Calculated properties

Calculations on a C atom (in C2H5Zn; bonded to 2 H, C and Zn) of reacted ZnEt2 (split into C2H5Zn (on Ir) and C2H5 (on Ir)) on bare Ir(111) (coverage 0.98 per nm²) with PBEsol ΔSCF on r2SCAN+rVV10 geometries (remark: not checked against measurements; other products may be lower) yield a core-level C 1s binding-energy shift (relative to C bonded to 2 H, C and Zn in gaseous ZnEt2, after adding the adsorbate-free surface's work function) of -1.06 eV.
Calculations on the reaction of adsorbed NH3 with adsorbed Cl to form adsorbed NH2 and adsorbed HCl on the Si-terminated (111) surface of TiSi2 in the C54 structure with harmonic transition-state theory on rev-vdW-DF2 (remark: this method missed its lab check on barriers) yield a common logarithm of the rate constant of the forward reaction in s⁻¹ per site, at 200 °C and unit coverages of 3.5, a common logarithm of the rate constant of the forward reaction in s⁻¹ per site, at 300 °C and unit coverages of 5.2, a common logarithm of the rate constant of the forward reaction in s⁻¹ per site, at 400 °C and unit coverages of 6.3 and a common logarithm of the rate constant of the back reaction in s⁻¹ per site, at 300 °C and unit coverages of 9.4.